Relaxed structures from a DFT study of these cases:
- a Ga vacancy with added 2 H near the interface of Al2O3 on GaN(0001)
- a Ga vacancy near the interface of Al2O3 on GaN(0001)

They can include metastable forms and reference structures, such as a clean host or a free molecule. Learned potentials proposed many of the starting structures, and made any amorphous part.

A periodic cell (Al52Ga74H6N75O79, charge +1, net moment 2 μB), relaxed in HSE06:
286
Lattice="11.4785 0 0 -0.4415 11.47 0 -0.3313 -0.3754 23.6772" pbc="T T T"
N 7.86 5.503 0.045
N 0.793 10.092 0.042
N 8.74 2.462 0.115
N 2.525 4.011 0.074
N 10.954 4.79 0.124
N 6.537 0.177 0.232
N 0.335 1.692 0.195
N 4.746 6.271 0.17
N 6.96 8.558 0.153
N 3.903 9.369 0.188
N 1.682 7.068 0.257
N 10.045 7.836 0.294
N 9.154 10.893 0.284
Ga 5.16 1.489 0.666
Ga 2.158 2.202 0.69
Ga 7.354 3.743 0.669
Ga 4.309 4.475 0.746
Ga 2.545 10.633 0.736
Ga 8.297 0.737 0.844
Ga 10.473 3.016 0.764
Ga 1.224 5.247 0.795
Ga 9.575 6.007 0.797
Ga 6.553 6.754 0.768
Ga 3.48 7.577 0.814
Ga 0.34 8.361 0.831
Ga 5.668 9.833 0.821
Ga 10.965 11.342 0.792
Ga 8.681 9.086 0.876
N 5.186 1.45 2.66
N 2.114 2.213 2.664
N 10.499 2.982 2.718
N 7.395 3.735 2.674
N 4.305 4.497 2.712
N 1.226 5.269 2.742
N 6.527 6.793 2.732
N 2.54 10.63 2.71
N 10.952 11.382 2.742
N 8.284 0.7 2.773
N 9.61 6.02 2.751
N 3.435 7.568 2.754
N 0.352 8.336 2.773
N 8.719 9.093 2.801
N 5.648 9.861 2.76
Ga 3.433 0.95 3.324
Ga 0.355 1.714 3.335
Ga 5.639 3.224 3.324
Ga 6.505 0.192 3.358
Ga 8.725 2.492 3.361
Ga 2.548 3.985 3.353
Ga 10.94 4.757 3.379
Ga 7.838 5.504 3.352
Ga 4.761 6.279 3.352
Ga 1.673 7.047 3.384
Ga 10.052 7.806 3.377
Ga 6.953 8.572 3.397
Ga 3.872 9.36 3.358
Ga 0.795 10.118 3.384
Ga 9.168 10.887 3.374
N 6.513 0.186 5.314
N 3.425 0.952 5.289
N 0.352 1.711 5.297
N 8.741 2.473 5.324
N 5.642 3.233 5.29
N 2.538 3.991 5.318
N 10.942 4.756 5.339
N 7.845 5.521 5.309
N 4.754 6.298 5.312
N 1.662 7.047 5.34
N 10.057 7.809 5.333
N 6.963 8.59 5.346
N 3.867 9.359 5.316
N 9.172 10.88 5.327
N 0.785 10.112 5.354
Ga 11.381 -0.069 5.907
Ga 8.284 0.686 5.947
Ga 5.188 1.459 5.937
Ga 7.406 3.742 5.941
Ga 4.314 4.506 5.919
Ga 6.527 6.797 5.943
Ga 3.429 7.572 5.946
Ga 0.337 8.319 5.947
Ga 5.635 9.873 5.949
Ga 2.558 10.645 5.918
Ga 2.105 2.211 5.962
Ga 10.508 2.971 5.966
Ga 1.223 5.264 5.982
Ga 9.604 6.024 5.956
Ga 8.741 9.092 5.961
N 11.229 0.087 7.847
N 8.282 0.673 7.908
N 5.181 1.465 7.889
N 2.103 2.211 7.934
N 10.516 2.962 7.935
N 7.415 3.74 7.894
N 4.311 4.519 7.868
N 9.596 6.013 7.912
N 6.537 6.814 7.892
N 3.417 7.582 7.905
N 0.306 8.229 7.918
N 8.761 9.084 7.921
N 5.627 9.884 7.904
N 2.627 10.685 7.877
N 1.214 5.266 7.961
H 1.698 10.465 8.219
H 0.467 9.162 8.283
Ga 8.734 2.456 8.534
Ga 5.639 3.247 8.497
Ga 2.575 3.993 8.545
Ga 4.768 6.303 8.489
Ga 6.968 8.612 8.511
Ga 6.502 0.207 8.551
Ga 3.446 0.985 8.6
Ga 10.901 4.758 8.582
Ga 7.833 5.522 8.554
Ga 1.692 7.039 8.598
Ga 10.017 7.761 8.604
Ga 3.879 9.351 8.551
Ga 9.141 10.859 8.589
Ga 0.371 1.731 8.652
N 5.628 3.259 10.421
N 4.779 6.324 10.412
N 6.993 8.667 10.443
N 6.481 0.249 10.498
N 3.395 0.925 10.546
N 8.738 2.455 10.469
N 2.601 3.974 10.507
N 7.809 5.53 10.516
N 10.064 7.741 10.55
N 3.848 9.378 10.485
N 9.209 10.881 10.522
N 0.347 1.649 10.63
N 10.873 4.746 10.555
N 1.695 7.024 10.572
N 0.802 9.99 10.928
Ga 1.222 5.204 11.021
Ga 7.386 3.718 11.05
Ga 4.38 4.559 11.076
Ga 6.513 6.869 11.072
Ga 3.491 7.585 11.099
Ga 8.774 9.102 11.108
Ga 5.641 9.92 11.061
Ga 8.267 0.681 11.168
Ga 5.154 1.531 11.17
Ga 2.131 2.22 11.228
Ga 10.461 2.941 11.152
Ga -0.115 -0.15 11.296
Ga 9.521 6.007 11.287
Ga 0.316 8.16 11.33
Ga 2.592 10.627 11.272
H 8.331 0.62 12.705
O 1.089 5.02 12.847
O 6.61 7.389 12.83
O 4.804 1.944 12.931
O 7.313 3.367 12.868
O 4.766 4.774 12.919
O 3.9 7.507 12.891
O 9.102 8.958 12.928
O 5.355 9.982 12.875
O 1.834 2.454 13.058
O 10.382 2.999 13.079
O 9.043 6.129 13.144
O -0.207 10.705 13.078
O 2.603 10.857 13.142
O 0.224 7.817 13.213
Al 5.598 3.304 13.75
Al 8.163 7.671 13.676
Al 0.492 3.582 13.803
Al 5.324 8.367 13.814
Al 8.708 2.903 13.895
Al 4.043 6.069 13.922
Al 0.843 6.347 13.981
Al 4.213 10.868 13.954
Al 10.584 9.187 14.105
Al 1.157 11.156 14.345
Al 2.825 2.41 14.556
O 8.642 1.326 14.745
O -0.294 5.206 14.838
O 2.448 6.184 14.763
Al 9.339 5.732 14.934
O 6.985 8.616 14.852
O 5.515 0.485 15.017
O 4.12 3.586 15.009
O 4.293 9.409 14.986
O 5.106 6.857 15.055
O 9.647 7.626 15.111
O 0.397 0.788 15.16
O 6.656 2.978 15.222
O 8.966 4.016 15.187
O 0.707 9.632 15.24
O 9.449 10.252 15.21
O 3.009 0.768 15.267
Al 10.13 0.51 15.379
O 1.343 3.146 15.366
Al 7.015 1.174 15.594
O 7.536 5.944 15.67
Al 7.972 9.639 15.941
Al 6.512 7.323 16.133
Al 7.459 4.222 16.298
Al 4.488 0.847 16.515
Al 2.434 6.495 16.51
O 7.258 11.094 16.547
Al 0.621 1.975 16.644
Al -0.151 5.068 16.643
Al 4.343 3.96 16.74
Al 4.081 9.158 16.675
O 10.322 1.461 16.837
O 0.748 6.52 16.85
O 2.594 8.221 16.835
Al 0.974 9.08 16.894
O 9.737 5.822 16.961
Al 9.616 7.605 17.039
O 7.971 8.278 17.085
O 6.148 1.433 17.205
O 3.817 2.372 17.307
O 5.921 4.519 17.376
O 3.226 5.215 17.42
O 5.331 8.046 17.356
O 10.763 8.9 17.439
O 0.006 3.564 17.519
O 3.978 10.754 17.464
O 8.505 3.823 17.778
Al 9.551 2.458 18.035
Al 7.146 0.358 18.073
O 1.494 1.39 18.121
O 1.546 9.848 18.474
Al 9.062 5.355 18.705
O 8.494 1.178 18.753
Al 3.316 2.33 19.001
O 9.694 7.211 18.998
Al 5.068 7.681 19.074
Al 10.275 9.317 19.12
Al 1.53 -0.022 19.205
Al 5.892 4.644 19.206
O 5.906 10.791 19.249
O -0.634 11.027 19.317
Al 0.31 3.467 19.389
O 2.138 3.677 19.368
Al 2.924 5.325 19.38
O 4.645 6.014 19.424
O 1.663 6.646 19.448
O 3.739 8.814 19.424
O 8.683 10.12 19.37
Al 4.088 10.652 19.363
O 10.553 2.202 19.505
O 10.707 4.96 19.455
O 3.39 0.603 19.601
Al 9.857 0.505 19.687
O 4.814 3.279 19.684
O 7.535 5.206 19.711
Al 1.934 8.448 19.655
Al -0.205 6.667 19.822
O 6.491 8.102 19.948
Al 7.111 9.691 19.875
O 0.104 8.502 20.084
O 1.579 -0.283 21.137
O 0.532 3.626 21.314
O 3.042 5.145 21.304
O 3.972 10.622 21.323
O 9.315 0.634 21.417
O 6.731 2.099 21.356
O 3.402 2.287 21.545
O 5.804 4.781 21.539
O 2.032 8.649 21.472
Al 5.241 2.95 21.564
O 8.959 3.862 21.59
O 10.776 6.32 21.56
O 7.24 9.759 21.643
Al 3.16 0.457 21.672
Al 7.601 5.134 21.654
O 8.017 6.924 21.733
O 4.824 7.647 21.747
O 10.028 9.265 21.751
Al 0.473 9.595 21.767
Al 8.344 2.14 21.904
Al 2.233 3.648 21.856
Al 10.604 4.522 21.915
Al 6.627 8.071 21.892
Al 4.476 5.901 21.984
Al 3.657 9.006 22.008
Al 9.625 7.529 22.144
Al 8.763 10.479 22.14
H 6.243 -0.231 22.89
H -0.022 1.296 22.853
H 1.345 6.721 22.916
N 3.092 0.517 23.651
N 5.257 2.872 23.655

A periodic cell (Al52Ga74H6N75O79, net moment 1 μB), relaxed in HSE06:
286
Lattice="11.4785 0 0 -0.4415 11.47 0 -0.3313 -0.3754 23.6772" pbc="T T T"
N 7.85 5.515 0.041
N 0.784 10.103 0.028
N 8.73 2.47 0.107
N 2.522 4.02 0.087
N 10.942 4.807 0.093
N 6.952 8.566 0.146
N 6.53 0.187 0.227
N 0.326 1.704 0.187
N 4.739 6.279 0.162
N 1.674 7.079 0.247
N 3.896 9.378 0.183
N 10.033 7.849 0.291
N 9.142 10.897 0.288
Ga 5.152 1.501 0.663
Ga 2.149 2.209 0.692
Ga 10.465 3.037 0.747
Ga 7.347 3.756 0.663
Ga 4.305 4.486 0.75
Ga 2.534 10.641 0.731
Ga 8.29 0.749 0.843
Ga 1.206 5.259 0.784
Ga 9.57 6.017 0.788
Ga 6.545 6.763 0.766
Ga 3.47 7.584 0.808
Ga 0.332 8.372 0.823
Ga 5.661 9.843 0.816
Ga 10.956 11.354 0.786
Ga 8.672 9.092 0.881
N 5.178 1.466 2.657
N 2.104 2.228 2.663
N 10.491 3.001 2.707
N 7.387 3.752 2.672
N 4.299 4.512 2.714
N 1.216 5.287 2.733
N 9.605 6.039 2.745
N 6.52 6.809 2.729
N 3.427 7.581 2.745
N 2.533 10.645 2.7
N 10.943 11.399 2.733
N 8.275 0.717 2.771
N 0.345 8.354 2.758
N 8.712 9.109 2.803
N 5.643 9.877 2.754
Ga 3.424 0.965 3.32
Ga 0.343 1.729 3.334
Ga 5.633 3.239 3.325
Ga 3.864 9.373 3.349
Ga 6.496 0.207 3.358
Ga 8.719 2.51 3.358
Ga 2.537 4.004 3.35
Ga 10.933 4.776 3.378
Ga 7.835 5.523 3.351
Ga 4.753 6.295 3.352
Ga 1.66 7.068 3.389
Ga 10.054 7.826 3.386
Ga 6.947 8.588 3.398
Ga 0.784 10.131 3.385
Ga 9.162 10.904 3.376
N 6.502 0.206 5.314
N 3.416 0.974 5.282
N 0.338 1.733 5.295
N 8.732 2.495 5.322
N 5.636 3.249 5.292
N 2.53 4.013 5.316
N 10.936 4.78 5.336
N 7.844 5.543 5.307
N 4.751 6.313 5.309
N 1.655 7.075 5.333
N 10.06 7.84 5.331
N 6.957 8.612 5.343
N 3.862 9.374 5.301
N 0.772 10.14 5.335
N 9.163 10.907 5.325
Ga 11.37 -0.046 5.919
Ga 8.274 0.707 5.947
Ga 5.175 1.475 5.938
Ga 7.4 3.767 5.94
Ga 4.305 4.525 5.917
Ga 6.523 6.818 5.94
Ga 3.418 7.588 5.941
Ga 5.624 9.89 5.947
Ga 2.533 10.653 5.897
Ga 2.093 2.232 5.955
Ga 10.5 2.998 5.966
Ga 1.216 5.299 5.987
Ga 9.608 6.062 5.963
Ga 0.34 8.357 6.045
Ga 8.742 9.113 5.961
N 2.764 10.733 7.823
N 11.329 -0.001 7.878
N 8.274 0.695 7.91
N 5.171 1.484 7.9
N 2.086 2.231 7.931
N 10.513 2.979 7.935
N 7.406 3.765 7.895
N 4.307 4.532 7.869
N 9.595 6.05 7.912
N 6.53 6.835 7.888
N 3.419 7.587 7.896
N 0.342 8.342 7.942
N 8.758 9.114 7.915
N 5.63 9.901 7.903
N 1.216 5.283 7.962
H 0.052 10.714 8.125
Ga 6.498 0.221 8.549
Ga 8.73 2.48 8.522
Ga 5.635 3.271 8.496
Ga 2.56 4.019 8.534
Ga 7.843 5.559 8.54
Ga 4.759 6.322 8.479
Ga 6.983 8.63 8.501
Ga 3.878 9.339 8.546
Ga 3.416 1.014 8.601
Ga 0.346 1.716 8.623
Ga 10.899 4.789 8.564
Ga 1.633 7.127 8.56
Ga 10.113 7.836 8.566
Ga 9.159 10.892 8.562
H 0.825 9.862 9.705
N 5.625 3.279 10.438
N 4.779 6.346 10.406
N 6.989 8.693 10.435
N 6.467 0.269 10.515
N 8.732 2.475 10.461
N 2.599 3.995 10.507
N 10.869 4.771 10.547
N 7.804 5.554 10.503
N 10.063 7.771 10.537
N 3.849 9.392 10.48
N 9.216 10.91 10.511
N 3.381 0.962 10.56
N 0.337 1.659 10.626
N 1.692 7.048 10.566
N 0.806 10.015 10.717
Ga 7.398 3.748 11.028
Ga 1.216 5.239 10.998
Ga 5.137 1.553 11.134
Ga 10.46 2.965 11.13
Ga 4.374 4.593 11.069
Ga 6.513 6.894 11.059
Ga 3.478 7.597 11.088
Ga 8.777 9.126 11.079
Ga 5.633 9.928 11.067
Ga 8.277 0.697 11.158
Ga 2.088 2.257 11.206
Ga 2.567 10.633 11.223
Ga -0.093 -0.165 11.31
Ga 9.518 6.046 11.268
Ga 0.318 8.207 11.287
H 8.304 0.653 12.696
O 1.141 5.031 12.833
O 6.603 7.421 12.815
O 4.738 2.081 12.947
O 7.338 3.397 12.859
O 4.785 4.826 12.919
O 3.878 7.52 12.887
O 9.09 9.008 12.91
O 5.331 9.967 12.885
O 1.884 2.47 13.115
O 10.405 3.018 13.052
O 8.996 6.166 13.113
O -0.239 10.778 13.107
O 2.592 10.892 13.092
O 0.242 7.905 13.178
Al 8.162 7.711 13.658
Al 5.697 3.433 13.754
Al 0.512 3.602 13.797
Al 5.326 8.35 13.814
Al 8.75 2.916 13.89
Al 4.007 6.095 13.929
Al 0.842 6.405 13.915
Al 4.174 10.792 13.979
Al 3.334 2.203 14.114
Al 10.577 9.247 14.069
Al 1.131 11.223 14.327
O 8.675 1.332 14.727
O -0.372 5.414 14.722
O 2.419 6.213 14.772
O 5.529 0.483 14.946
Al 9.329 5.772 14.914
O 6.977 8.622 14.858
O 4.161 3.56 14.98
O 5.113 6.852 15.035
O 4.25 9.363 15.002
O 9.597 7.67 15.094
O 3.082 0.768 15.164
O 0.427 0.866 15.182
O 6.707 2.978 15.205
O 9.019 4.025 15.184
O 0.735 9.707 15.242
O 9.471 10.262 15.218
Al 10.157 0.516 15.374
O 0.853 3.418 15.528
Al 7.04 1.149 15.559
O 7.523 5.921 15.653
Al 8.006 9.61 15.948
Al 6.517 7.311 16.128
Al 7.501 4.211 16.312
Al 4.502 0.831 16.494
Al -0.12 4.809 16.452
Al 2.36 6.415 16.543
O 7.267 11.074 16.523
Al 0.545 1.997 16.678
Al 4.353 3.923 16.719
Al 4.028 9.099 16.691
O 10.296 1.366 16.888
O 9.747 5.764 16.936
O 2.513 8.168 16.852
Al 0.982 9.172 16.893
O 0.741 6.213 16.98
Al 9.643 7.542 17.026
O 7.986 8.244 17.089
O 6.154 1.403 17.158
O 3.822 2.339 17.289
O 5.313 8.018 17.347
O 5.931 4.487 17.357
O 3.272 5.183 17.414
O 10.796 8.851 17.417
O 3.952 10.732 17.429
O -0.21 3.483 17.676
O 8.491 3.779 17.795
Al 7.166 0.353 18.05
O 1.491 1.398 18.115
Al 9.611 2.46 18.074
O 1.557 9.879 18.476
Al 9.082 5.322 18.679
O 8.488 1.174 18.767
Al 3.277 2.324 18.966
O 9.72 7.19 18.976
Al 5.062 7.667 19.07
Al 10.267 9.282 19.094
Al 1.507 -0.008 19.213
Al 5.89 4.634 19.181
O 5.895 10.787 19.216
O 2.102 3.671 19.348
O 8.672 10.092 19.346
Al 4.075 10.653 19.341
O -0.647 10.997 19.299
Al 2.923 5.301 19.371
O 4.644 6.005 19.426
O 3.733 8.812 19.39
Al 0.271 3.442 19.462
O 1.679 6.641 19.475
O 3.383 0.608 19.593
O 10.547 2.141 19.608
O 10.647 4.925 19.61
Al 1.931 8.445 19.643
Al 9.838 0.469 19.694
O 4.787 3.285 19.667
O 7.53 5.207 19.692
Al -0.191 6.651 19.813
O 6.481 8.1 19.941
Al 7.097 9.689 19.863
O 0.107 8.502 20.067
O 1.566 -0.267 21.131
O 6.71 2.092 21.35
O 0.54 3.613 21.349
O 3.045 5.125 21.301
O 3.965 10.622 21.306
O 9.277 0.608 21.422
Al 5.226 2.955 21.55
O 5.8 4.779 21.534
O 2.029 8.669 21.459
O 3.399 2.287 21.551
O 8.934 3.861 21.595
Al 7.593 5.136 21.636
O 10.805 6.365 21.579
O 7.225 9.757 21.632
Al 3.156 0.461 21.664
O 8.017 6.927 21.721
O 4.813 7.649 21.737
O 10.018 9.272 21.74
Al 0.462 9.602 21.752
Al 8.329 2.135 21.892
Al 2.236 3.644 21.879
Al 10.589 4.549 21.855
Al 6.621 8.069 21.884
Al 4.471 5.899 21.974
Al 3.651 9.012 22.006
Al 9.623 7.539 22.143
Al 8.744 10.469 22.149
H -0.024 1.312 22.845
H 6.236 -0.216 22.886
H 1.329 6.73 22.907
N 3.085 0.524 23.645
N 5.249 2.882 23.654

A periodic cell (Al52Ga74H6N75O79, net moment 1 μB), relaxed in HSE06:
286
Lattice="11.4785 0 0 -0.4415 11.47 0 -0.3313 -0.3754 23.6772" pbc="T T T"
N 7.862 5.503 0.041
N 0.794 10.093 0.035
N 8.741 2.463 0.112
N 2.526 4.012 0.074
N 10.955 4.792 0.123
N 6.962 8.558 0.148
N 6.54 0.177 0.228
N 0.336 1.694 0.192
N 4.748 6.27 0.169
N 3.905 9.369 0.185
N 1.684 7.067 0.25
N 10.046 7.836 0.286
N 9.155 10.893 0.279
Ga 5.162 1.489 0.669
Ga 2.159 2.203 0.695
Ga 7.356 3.745 0.674
Ga 4.31 4.475 0.75
Ga 2.546 10.632 0.738
Ga 8.3 0.737 0.846
Ga 10.475 3.017 0.769
Ga 1.225 5.249 0.801
Ga 9.578 6.01 0.803
Ga 6.556 6.755 0.771
Ga 3.48 7.577 0.816
Ga 0.342 8.36 0.83
Ga 5.671 9.833 0.821
Ga 10.966 11.343 0.793
Ga 8.686 9.085 0.878
N 5.19 1.451 2.657
N 2.116 2.215 2.663
N 10.502 2.985 2.718
N 7.399 3.737 2.674
N 4.308 4.497 2.712
N 1.229 5.273 2.742
N 6.532 6.792 2.73
N 2.545 10.63 2.703
N 10.955 11.383 2.735
N 8.288 0.701 2.771
N 9.616 6.024 2.751
N 3.438 7.567 2.75
N 0.356 8.338 2.761
N 8.725 9.094 2.798
N 5.655 9.861 2.756
Ga 3.436 0.95 3.326
Ga 0.357 1.712 3.341
Ga 5.643 3.224 3.33
Ga 6.509 0.192 3.362
Ga 8.729 2.493 3.368
Ga 2.549 3.988 3.36
Ga 10.944 4.761 3.39
Ga 7.845 5.508 3.361
Ga 4.764 6.28 3.357
Ga 1.672 7.054 3.4
Ga 10.065 7.812 3.396
Ga 6.961 8.572 3.402
Ga 3.876 9.358 3.357
Ga 0.797 10.114 3.391
Ga 9.174 10.887 3.381
N 6.519 0.186 5.313
N 3.431 0.955 5.284
N 0.354 1.711 5.296
N 8.745 2.474 5.326
N 5.648 3.231 5.292
N 2.541 3.993 5.32
N 10.946 4.76 5.343
N 7.855 5.522 5.313
N 4.761 6.294 5.31
N 1.666 7.056 5.339
N 10.07 7.819 5.337
N 6.971 8.589 5.344
N 3.879 9.355 5.305
N 0.793 10.116 5.337
N 9.178 10.881 5.324
Ga 11.394 -0.079 5.917
Ga 5.191 1.455 5.941
Ga 7.412 3.745 5.949
Ga 4.317 4.505 5.923
Ga 6.533 6.797 5.949
Ga 2.563 10.639 5.908
Ga 8.292 0.684 5.954
Ga 2.106 2.211 5.964
Ga 10.515 2.974 5.974
Ga 1.228 5.279 5.997
Ga 9.618 6.041 5.974
Ga 3.429 7.569 5.95
Ga 8.753 9.091 5.971
Ga 5.641 9.87 5.951
Ga 0.349 8.337 6.054
N 11.228 0.09 7.843
N 8.283 0.672 7.911
N 5.17 1.45 7.892
N 2.102 2.205 7.933
N 10.519 2.964 7.94
N 7.414 3.738 7.9
N 4.316 4.509 7.869
N 9.599 6.027 7.923
N 6.537 6.809 7.894
N 3.426 7.569 7.901
N 8.76 9.085 7.923
N 5.635 9.877 7.902
N 2.618 10.657 7.857
N 1.225 5.261 7.968
N 0.345 8.316 7.95
H 1.691 10.303 8.102
Ga 6.504 0.199 8.547
Ga 8.738 2.454 8.534
Ga 5.637 3.235 8.498
Ga 2.574 3.991 8.543
Ga 4.764 6.297 8.487
Ga 6.981 8.606 8.51
Ga 3.879 9.339 8.534
Ga 3.422 0.951 8.588
Ga 10.908 4.771 8.575
Ga 7.846 5.53 8.555
Ga 1.643 7.104 8.572
Ga 10.119 7.813 8.579
Ga 9.156 10.852 8.587
Ga 0.37 1.72 8.655
H 0.762 9.833 9.724
N 5.629 3.249 10.425
N 4.78 6.315 10.413
N 6.989 8.663 10.445
N 6.485 0.242 10.496
N 3.393 0.915 10.539
N 8.74 2.45 10.472
N 2.601 3.966 10.509
N 7.807 5.525 10.52
N 3.849 9.37 10.473
N 9.218 10.875 10.526
N 0.348 1.63 10.638
N 10.875 4.739 10.556
N 1.695 7.019 10.576
N 10.066 7.74 10.551
N 0.796 9.977 10.736
Ga 7.388 3.713 11.047
Ga 1.225 5.207 11.006
Ga 10.469 2.931 11.145
Ga 4.378 4.552 11.071
Ga 6.511 6.867 11.069
Ga 3.485 7.578 11.083
Ga 8.776 9.094 11.094
Ga 5.634 9.916 11.055
Ga 8.277 0.67 11.163
Ga 5.151 1.517 11.16
Ga 2.128 2.211 11.218
Ga 2.564 10.609 11.23
Ga 9.524 6.011 11.269
Ga 0.32 8.169 11.312
Ga -0.533 11.275 11.323
H 8.323 0.625 12.703
O 1.087 5.022 12.842
O 6.593 7.394 12.831
O 4.805 1.924 12.931
O 7.311 3.364 12.87
O 4.759 4.767 12.922
O 3.892 7.508 12.883
O 9.085 8.967 12.928
O 5.329 9.994 12.871
O 1.834 2.452 13.056
O 10.386 2.998 13.082
O 9.033 6.135 13.139
O -0.255 10.725 13.119
O 2.561 10.841 13.107
O 0.223 7.839 13.206
Al 5.596 3.295 13.743
Al 8.15 7.676 13.665
Al 0.498 3.584 13.794
Al 5.303 8.382 13.803
Al 8.713 2.901 13.888
Al 4.036 6.073 13.912
Al 4.173 10.889 13.941
Al 0.837 6.359 13.96
Al 10.569 9.21 14.088
Al 1.129 11.146 14.326
Al 2.822 2.401 14.549
O 8.648 1.328 14.75
O -0.298 5.223 14.834
O 2.438 6.189 14.759
Al 9.331 5.738 14.918
O 6.97 8.622 14.852
O 5.522 0.473 15.015
O 4.118 3.572 15.007
O 4.261 9.419 14.975
O 5.089 6.863 15.055
O 9.634 7.625 15.111
O 0.412 0.788 15.192
O 3.029 0.75 15.237
O 6.652 2.975 15.222
O 8.963 4.021 15.181
O 0.705 9.632 15.245
O 9.442 10.25 15.228
Al 10.139 0.507 15.374
O 1.342 3.147 15.365
Al 7.016 1.172 15.588
O 7.524 5.943 15.67
Al 7.961 9.639 15.942
Al 6.501 7.325 16.123
Al 7.457 4.221 16.291
Al 4.492 0.841 16.505
Al 2.427 6.489 16.506
Al 0.615 1.977 16.647
Al -0.162 5.067 16.636
O 7.25 11.093 16.551
Al 4.342 3.952 16.734
Al 4.07 9.158 16.663
O 10.316 1.454 16.841
O 2.586 8.216 16.841
O 0.748 6.502 16.876
Al 0.971 9.088 16.894
O 9.729 5.826 16.964
Al 9.609 7.608 17.027
O 7.963 8.277 17.085
O 6.144 1.435 17.203
O 3.81 2.363 17.3
O 5.324 8.052 17.35
O 5.917 4.512 17.374
O 3.228 5.211 17.414
O 10.763 8.895 17.442
O -0.008 3.561 17.515
O 3.974 10.751 17.461
O 8.501 3.823 17.775
Al 9.55 2.46 18.033
Al 7.142 0.362 18.072
O 1.49 1.398 18.131
O 1.546 9.852 18.475
Al 9.058 5.358 18.701
O 8.488 1.182 18.755
Al 3.304 2.327 18.992
O 9.691 7.217 19.003
Al 5.065 7.682 19.067
Al 10.269 9.308 19.122
Al 1.525 -0.021 19.209
Al 5.889 4.642 19.202
O 5.902 10.794 19.248
O -0.638 11.023 19.317
Al 0.306 3.468 19.387
O 2.132 3.68 19.359
Al 2.925 5.324 19.376
O 4.645 6.015 19.417
O 3.738 8.815 19.423
O 8.678 10.122 19.363
Al 4.084 10.652 19.358
O 10.55 2.202 19.505
O 10.704 4.961 19.45
O 1.667 6.646 19.454
O 3.388 0.603 19.599
Al 9.853 0.503 19.682
O 4.807 3.28 19.68
O 7.532 5.205 19.708
Al 1.935 8.448 19.652
Al -0.204 6.667 19.817
O 6.488 8.103 19.942
Al 7.107 9.692 19.871
O 0.107 8.501 20.082
O 1.578 -0.281 21.136
O 0.532 3.628 21.311
O 3.045 5.141 21.301
O 3.971 10.623 21.32
O 9.312 0.633 21.413
O 6.731 2.104 21.351
O 3.4 2.288 21.544
O 5.803 4.781 21.534
O 2.033 8.653 21.469
Al 5.239 2.951 21.564
O 8.961 3.862 21.587
O 10.776 6.319 21.555
O 7.238 9.759 21.638
Al 3.16 0.458 21.674
Al 7.6 5.134 21.655
O 8.016 6.924 21.725
O 4.824 7.646 21.743
O 10.024 9.265 21.74
Al 0.473 9.595 21.766
Al 8.343 2.141 21.905
Al 2.233 3.649 21.861
Al 10.605 4.523 21.919
Al 6.627 8.071 21.89
Al 4.476 5.9 21.986
Al 3.658 9.006 22.008
Al 9.624 7.528 22.14
Al 8.761 10.479 22.139
H 6.245 -0.23 22.887
H -0.02 1.3 22.85
H 1.349 6.717 22.91
N 3.093 0.517 23.648
N 5.259 2.872 23.651
